Task: estimate the r2SCAN meta-GGA result for RbK₃(NO₃)₄ [R32].
Answer: DOS effective mass md* of the conduction band 2.3 mₑ, effective DOS Nc (T = 300 K) 8.7e+19 per cm³, energy separation to the next conduction band 0.30 eV, mh* 30 mₑ, mh* (DOS) 13 mₑ and effective density of states in the valence band at 300 K 1.2e+21 per cm³

Q: What does r2SCAN+rVV10 give for Ba2SrAl2As4 [C2/m]?
A: The K0 is 43 GPa.

Q: What does r2SCAN+rVV10 give for BaGeS3 [P21/c]?
A: The ratio of bulk to shear moduli (K/G) is 2.48, the P-wave velocity VP is 3.77 km s⁻¹, the transverse acoustic velocity is 1.93 km s⁻¹, the average sound velocity is 2.17 km s⁻¹, the Debye temperature is 221 K and the amorphous limit of the lattice thermal conductivity is 0.50 W m⁻¹ K⁻¹.

Q: What does r2SCAN meta-GGA give for NaGdP₄O₁₂ [P2₁/c]?
A: The unsigned quadrupole coupling constant (QCC) of Gd is 340 MHz and the position of the highest-frequency peak in the gadolinium NQR spectrum is 182 MHz.

Task: estimate the r2SCAN meta-GGA result for SrAu4As2 [P42/mnm].
Answer: R(450 nm) 48 %, R(550 nm) 48 %, R(633 nm) 50 % and R(650 nm) 51 %

Q: What does r2SCAN meta-GGA give for CaRu4P3 [P4/mmm]?
A: The Re εr at 633 nm wavelength is 0.72 and the dielectric loss factor ε″ at 633 nm wavelength is 10.

Q: What does r2SCAN+U+rVV10 give for LiMn₅I₁₂ [C2/m]?
A: The Mn 3d projected DOS at the Fermi level (states/eV per Mn atom) is 0.18 and the I 5p projected DOS at the Fermi level (states/eV per I atom) is 0.57.

Task: estimate the HSE06 hybrid DFT result for oxygen (O) [Fmmm].
Answer: theoretical direct band gap 4.41 eV